{"formula": "GeIn₄STe₆", "sg": "P-3m1, #164", "xc": "rVV10", "E_f [eV per atom]": -0.23}
{"formula": "ZrCu₂STe₂", "sg": "C2/m, #12", "xc": "PET-OMat-S (machine-learned potential)", "lowest q = 0 optical phonon frequency ν_opt (minus sign if imaginary) [cm⁻¹]": 43.87, "direction-averaged lattice contribution to the thermal conductivity at room temperature [W/(m·K)]": 2.396, "κl,avg (300 K, no isotope scattering) [W/(m·K)]": 2.409}
{"formula": "CdK₂GeS₄", "sg": "I-4, #82", "xc": "GGA-PBEsol", "static dielectric constant ε0": 12.1}
{"formula": "Rh₂CuGa intermetallic", "sg": "Fm-3m, #225", "xc": "GGA-PBEsol", "B0 [GPa]": 221}
{"formula": "titanite-type CaSi₂O₅", "sg": "C2/c, #15", "xc": "r²SCAN", "remark": "without LO-TO splitting", "maximum zone-center phonon frequency (no LO-TO splitting) [cm⁻¹]": 1025}
{"formula": "TiCu₂Pt intermetallic", "sg": "P4mm, #99", "xc": "MACE-MPA-0 (machine-learned potential)", "remark": "without LO-TO splitting", "maximum zone-center phonon frequency (no LO-TO splitting) [cm⁻¹]": 238}
{"formula": "gupeiite (triiron silicide)", "case": "-2.4% uniaxial deformation along [001], cell otherwise fixed", "xc": "LDA+SOC", "density of states within about 0.2 eV of the Fermi energy [states/eV per atom]": 1.060, "largest atomic spin magnetic moment [Bohr magnetons]": 2.378, "magnitude of the largest atomic orbital magnetic moment [Bohr magnetons]": 0.051, "observed": "unstrained Fe3Si (D03, Fm-3m): ordered moment 2.3 μB (for Fe, B site, approximate, neutron diffraction)"}
{"formula": "ordered Ti₂Ga₀.₅In₀.₅", "sg": "P-6m2, #187", "xc": "HSE", "B0 [GPa]": 125}
{"formula": "K2SrSnTe4", "sg": "I-42m", "case": "+0.75% uniaxial strain along [100]", "xc": "LDA", "strain energy [meV atom⁻¹]": 0.178, "uniaxial stress σ (positive in tension) [GPa]": 0.239}
{"formula": "Mn₄FeNi₃ intermetallic", "sg": "Fmm2, #42", "xc": "PBEsol+SOC", "total magnetic moment per atom [μB/atom]": 0.01}
{"formula": "AgSnSb", "sg": "F-43m", "case": "+2.25% uniaxial strain along [001], other dimensions held", "xc": "vdW-DF2", "remark": "without LO-TO splitting", "maximum zone-center phonon frequency (no LO-TO splitting) [cm⁻¹]": 79}
{"formula": "InGa2AsSb2", "sg": "Cm", "xc": "r²SCAN", "lowest q = 0 optical phonon frequency ν_opt (minus sign if imaginary) [cm⁻¹]": 49.25, "direction-averaged lattice contribution to the thermal conductivity at room temperature [W/(m·K)]": 13.42, "κl,avg (300 K, no isotope scattering) [W/(m·K)]": 13.55}
{"formula": "Zr₈LiPdAg₂ intermetallic", "sg": "I4/mmm, #139", "case": "[100], [001] shear strain component = +1.5%", "xc": "GGA-PBEsol", "theoretical band gap Eg [eV]": 0.00}
{"formula": "Ga₄PBiSb₂", "sg": "Pmm2, #25", "xc": "r²SCAN", "E_f [eV per atom]": -0.21}
{"formula": "VTi₅C₃N₃", "sg": "P3m1, #156", "xc": "HISS", "theoretical band gap Eg [eV]": 0.00}
{"formula": "Al₅C₃N", "sg": "P6₃mc, #186", "xc": "GW (G0W0 from HSE06)", "theoretical minimum direct band gap [eV]": 2.687}
{"formula": "ordered Mg₀.₅Zn₀.₅S₀.₇₅Te₀.₂₅", "sg": "Amm2, #38", "xc": "GGA-PBEsol", "transverse acoustic velocity vT in polycrystalline form [km s⁻¹]": 2.432, "θD^el [K]": 285.4}
{"formula": "ordered TlAgSe₀.₅Te₀.₅", "sg": "P-6m2, #187", "xc": "GGA-PBEsol", "average volume per atom [A^3/atom]": 26.7}
{"formula": "LaYLuF3Br6", "sg": "Cm", "xc": "LDA", "remark": "doubtful: it includes the strain energy of another functional's geometry", "E_f [eV per atom]": -2.87}
{"formula": "ordered NaIn₀.₅Ga₀.₅H₂", "sg": "Amm2, #38", "case": "ε_[001] = +0.8%, uniaxial", "xc": "GW (G0W0 from r²SCAN)", "theoretical minimum direct band gap [eV]": 2.005}
{"formula": "stibnite-type bismuth sulfide", "case": "(100) plane strained biaxially by +1.5%, remaining dimensions unchanged", "xc": "rVV10", "remark": "without LO-TO splitting", "maximum zone-center phonon frequency (no LO-TO splitting) [cm⁻¹]": 276}
{"formula": "Ca₂RuZn₆ intermetallic", "sg": "P-3m1, #164", "xc": "LDA", "density of states within about 0.2 eV of the Fermi energy [states/eV per atom]": 0.388}
{"formula": "MgGeP2", "sg": "I-42d", "xc": "HISS+SOC", "remark": "without LO-TO splitting", "maximum zone-center phonon frequency (no LO-TO splitting) [cm⁻¹]": 407}
{"formula": "ZnRh₂In intermetallic", "sg": "Fm-3m, #225", "case": "lattice fixed to that of LiRh₂In", "xc": "PBEsol+D3(BJ)-ATM", "lowest q = 0 optical phonon frequency ν_opt (minus sign if imaginary) [cm⁻¹]": 189.1}
{"formula": "β-tin", "case": "ε_[001] = -0.5%, uniaxial", "xc": "PET-MAD-S 1.6 (machine-learned potential)", "lowest q = 0 optical phonon frequency ν_opt (minus sign if imaginary) [cm⁻¹]": 40.07}
{"formula": "CaPd₂Pt₂Ag intermetallic", "sg": "Imm2, #44", "xc": "SevenNet-0 (machine-learned potential)", "lowest q = 0 optical phonon frequency ν_opt (minus sign if imaginary) [cm⁻¹]": 36.97}
{"formula": "ordered Cs₀.₅Rb₀.₅Te", "sg": "Pmc2₁, #26", "xc": "GGA-PBEsol", "remark": "without LO-TO splitting", "maximum zone-center phonon frequency (no LO-TO splitting) [cm⁻¹]": 159}
{"formula": "InCu intermetallic", "sg": "P6₃/mmc, #194", "case": "at 10 GPa", "xc": "r²SCAN+SOC", "average volume per atom [A^3/atom]": 16.9}
{"formula": "NaLiZrF6", "sg": "P312", "xc": "GGA-PBEsol", "average volume per atom [A^3/atom]": 12.5}
{"formula": "ScInNb₂O₈ (scandium indium niobium oxide)", "sg": "P2, #3", "xc": "r²SCAN", "average volume per atom [A^3/atom]": 11.9}
{"formula": "Hf₂RhAu intermetallic", "sg": "P4/mmm, #123", "xc": "PET-OMAD-S (machine-learned potential)", "remark": "doubtful: it relaxed to a cell whose proportions differ from the given one's by over 8%", "B0 [GPa]": 152}
{"formula": "ordered BaSe₀.₂₅S₀.₅Te₀.₂₅", "sg": "Pmmm, #47", "case": "ε_[001] = +0.5%, uniaxial", "xc": "r²SCAN", "lattice constant a [angstrom]": 4.686, "b-axis lattice constant [angstrom]": 6.672, "lattice parameter c [angstrom]": 9.466, "density [g/cm³]": 4.601, "mean NN distance [angstrom]": 3.290, "shortest S nearest-neighbour distance [angstrom]": 3.302}